When a (001) slab of orthorhombic tantalum iridium silicide TaIrSi (Pnma) (film thickness 3.6 Å) is calculated with LDA (remark: doubtful: it includes the strain energy of another functional's geometry), the surface formation energy is 2.9 J m-2.
When a (11-20) slab of hexagonal AsAuN2V4 (P-6m2) (film thickness 7.5 Å) is calculated with WC (remark: doubtful: it includes the strain energy of another functional's geometry), the surface formation energy is 2.2 J m-2.
We ran HSE06 on the (101) surface of Nb4CoAs (P4/mcc) (3.9 Å film) (remark: doubtful: it includes the strain energy of another functional's geometry) and found that its surface formation energy is 2.1 J m-2.
We ran PBEsol on the (100) surface of BaMgAsF (P4/nmm) (6.5 Å film) and found that its surface formation energy is 0.8 J m-2.
When a (110) slab of tetragonal Pt3PdNi4 intermetallic (P4mm) (film thickness 3.8 Å) is calculated with MACE-MPA-0 (machine-learned potential), the surface formation energy is 1.9 J m-2.
We ran r2SCAN on a (10-10) slab of hexagonal FeCo4Pt intermetallic (P6/mmm) (film thickness 10.4 Å) and found that its surface formation energy is 2.3 J m-2.
We ran PET-OMat-S (machine-learned potential) on a (010) slab of orthorhombic titanium silicide TiSi (Cmmm) (film thickness 8.3 Å) and found that its surface formation energy is 1.0 J m-2.
We ran mBEEF on a (010) slab of monoclinic iridium palladium silicide IrPdSi2 (P2_1/m) (film thickness 7.0 Å) and found that its surface formation energy is 2.0 J m-2.
We ran PBEsol on a (100) slab of tetragonal Co3PdNi3 intermetallic (I4mm) (film thickness 6.3 Å) and found that its surface formation energy is 2.6 J m-2.
We ran MACE-MPA-0 (machine-learned potential) on the (010) surface of Sc2V2O7 (C2/m) (4.4 Å film) and found that its surface formation energy is 1.3 J m-2.
We ran PBEsol on a (110) slab of cubic iridium cobalt germanide IrCoGe2 (Fm-3m) (film thickness 4.2 Å) and found that its surface formation energy is 1.0 J m-2.
When a (110) slab of tetragonal MgAgSn intermetallic (I4/mmm) (film thickness 4.5 Å) is calculated with r2SCAN, the surface formation energy is 0.6 J m-2.
We ran HSE06 on a (110) slab of tetragonal lithium uranium oxide Li4UO5 (I4/m) (film thickness 4.7 Å) and found that its surface formation energy is 0.5 J m-2.
We ran PET-MAD-S 1.6 (machine-learned potential) on a (0001) slab of rhombohedral silver copper sulfide Ag4CuS2 (R-3m) (film thickness 14.2 Å) and found that its surface formation energy is 0.2 J m-2.
When a (100) slab of tetragonal VCr7 intermetallic (I4/mmm) (film thickness 6.0 Å) is calculated with r2SCAN, the surface formation energy is 3.6 J m-2.
We ran PET-MAD-S 1.6 (machine-learned potential) on a (101) slab of tetragonal tungsten boride W3B2 (P4/mbm) (film thickness 5.6 Å) and found that its surface formation energy is 3.5 J m-2.